Computed values

When tetragonal SnMgP2 [I-42d, tetragonal] is calculated with DFT-PBEsol, the average linear CTE at room temperature from full quasi-harmonic PBEsol calculations is 4.1 10⁻⁶/K and the PBEsol percentage of the other modes' thermal expansion cancelled at room temperature by phonons that stiffen on expansion is 40 %.
When cubic Be4CoLi [F-43m, cubic] (spin polarization neglected) is calculated with DFT (r2SCAN), the bulk modulus B is 118 GPa.
We ran DFT (r2SCAN) on Sr2MnO4 [I4/mmm] and found that its net magnetization is 0.0 μ_B/atom.
When YMn3NiB [P6/mmm] is calculated with DFT (r2SCAN), the heat of formation is -0.2 eV/atom.
We ran DFT (r2SCAN) on orthorhombic PaRbS3 [Cmcm, orthorhombic] and found that its net magnetization is 0.0 μ_B/atom.
We ran hybrid DFT (HSE06) on KBa2Ta3O10 [Amm2] and found that its heat of formation is -3.0 eV/atom.
When 1T-TiLiS2 is calculated with hybrid DFT (HSE06), the calculated minimum direct band gap is 1.77 eV and the ρ_calc is 2.99 g cm⁻³.
When orthorhombic TlCa3As [Cmmm, orthorhombic] is calculated with DFT (r2SCAN), the mean atomic volume is 28 A^3/atom.
We ran r2SCAN+rVV10 on tetragonal ZnBaBr4 [I4_1/amd, tetragonal] and found that its heat of formation is -1.7 eV/atom.
When MnVTe2 [P-3m1] is calculated with DFT (r2SCAN), the mean atomic volume is 24 A^3/atom.
We ran DFT (r2SCAN) on LaPtB [P213] and found that its ρ_calc is 10.38 g cm⁻³, its decomposition energy ΔEd (compound minus competing phases) is 185 meV per atom, its cohesive energy (E_coh) is 6.09 eV/atom and its total density of states (TDOS) at EF is 0.40 per eV per atom.
When rhombohedral Ta4ZrC5 [R-3m, rhombohedral] is calculated with DFT-PBE, the ρ_calc is 12.61 g cm⁻³, the decomposition energy ΔEd (compound minus competing phases) is 2 meV per atom, the cohesive energy (E_coh) is 8.47 eV/atom and the total density of states (TDOS) at EF is 0.30 per eV per atom.
When orthorhombic CrY2BaO5 [Immm, orthorhombic] is calculated with the learned potential PET-OMATPES, at its own relaxed structure and not DFT's, the V0 (MLIP-relaxed structure) is 14.07 A^3/atom, the formation energy from a machine learning potential at its own optimized geometries is -3.193 eV/atom and the ML-potential decomposition energy (negative if stable, all structures relaxed with the same potential) is 107 meV per atom.
We ran the RPA on the volume (on PBEsol's orbitals) on tetragonal AuNaO [I4/mmm, tetragonal] and found that its RPA atomic volume is 17.08 A^3/atom.
When ScTa2B6 [P6/mmm] is calculated with DFT-PBE, the net magnetization is 0.0 μ_B/atom.
When triclinic VFe2O5 [P-1, triclinic] is calculated with DFT (r2SCAN), the net magnetization is 0.0 μ_B/atom.
When rhombohedral NaSiH3 [R3m, rhombohedral] is calculated with DFT-PBE, the mean atomic volume is 15 A^3/atom.
When Mn2Ni2N [P4/mmm] is calculated with DFT (r2SCAN), the bulk modulus B is 176 GPa.
We ran DFT-PBE on tetragonal YbIF [P4/nmm, tetragonal] and found that its calculated band gap is 0.7 eV.
We ran DFT (r2SCAN) on Cd4SbI5 [Cm] and found that its ρ_calc is 4.71 g cm⁻³, its decomposition energy ΔEd (compound minus competing phases) is 2 meV per atom and its cohesive energy (E_coh) is 1.89 eV/atom.
When Gd2SnI2 [P-3m1] is calculated with r2SCAN+rVV10, the largest local moment is 7.10 μB, the μ_0M_s is 0.00 T and the lowest energy among non-FM spin configurations, referenced to FM is -16 meV per magnetic atom.
When rhombohedral RhGdF6 [R-3, rhombohedral] is calculated with DFT (r2SCAN), the mean atomic volume is 15 A^3/atom.
We ran hybrid DFT (HSE06) on tetragonal RbCsI2 [P4/mmm, tetragonal] and found that its calculated minimum direct band gap is 4.77 eV.
We ran DFT-PBE on tetragonal Rb3Cs7Se5 [I-4m2, tetragonal] and found that its ρ_calc is 3.55 g cm⁻³, its decomposition energy ΔEd (compound minus competing phases) is 6 meV per atom and its cohesive energy (E_coh) is 2.43 eV/atom.
When orthorhombic Rh2ScB2 [Fddd, orthorhombic] is calculated with DFT (r2SCAN), the mean atomic volume is 13 A^3/atom.
We ran r2SCAN+rVV10 on Cs3AlCl6 [Fm-3m] and found that its net magnetization is 0.0 μ_B/atom.
When tetragonal HgTcTi2 [P4/mmm, tetragonal] is calculated with DFT (r2SCAN), the ρ_calc is 9.85 g cm⁻³, the decomposition energy ΔEd (compound minus competing phases) is -3 meV per atom, the cohesive energy (E_coh) is 4.39 eV/atom and the total density of states (TDOS) at EF is 0.74 per eV per atom.
When hexagonal Fe3ZrB2 [P6/mmm, hexagonal] is calculated with DFT-PBE, the net magnetization is 0.4 μ_B/atom.
We ran DFT (r2SCAN) on monoclinic Fe2Na4O5 [C2/m, monoclinic] and found that its net magnetization is 0.0 μ_B/atom.
When orthorhombic MoBrF2 [Immm, orthorhombic] is calculated with r2SCAN+rVV10, the ρ_calc is 4.86 g cm⁻³, the decomposition energy ΔEd (compound minus competing phases) is 5 meV per atom and the cohesive energy (E_coh) is 4.30 eV/atom.
When monoclinic RhAu2LiO4 [P2/m, monoclinic] is calculated with DFT (r2SCAN), the mean atomic volume is 12 A^3/atom.
When monoclinic Fe2Se3S [Pm, monoclinic] is calculated with DFT (r2SCAN), the shear modulus G is 107 GPa and the E-modulus is 252 GPa.